Simulation summary

Compound, Space group, Case, Functional, Remark, "Activation energy for Sc-vacancy-mediated diffusion at equilibrium under Sc-rich conditions, referenced to the most stable site [eV]", "Al-rich equilibrium activation enthalpy of diffusion via V_Sc, with its most stable site as the zero of energy [eV]"
ScAl, Pm-3m, "dissolved Be, rich limits set by the pure elements or spontaneous vacancies, ignoring other compounds", RPBE on r²SCAN geometries, the same calculation in r2SCAN missed its lab check; may not be converged with the cell's size; this route is in doubt, 3.96, 1.44